Computed values

- silicon, pair made of Bi at a substitutional site and a monovacancy, charge -1, spin 1, about C3v symmetry, nucleus: Si with 4 Si at 2.36 Å, 3.91 Å from the atom with the most spin, mean of 3 alike: r²SCAN on HSE06 geometries (remark: the isotropic part lacks core polarization) Si-29 contact hyperfine constant -9.57 MHz, axial spin-dipolar term b of the ²⁹Si A-tensor (A∥ = a_iso + 2b) -1.47 MHz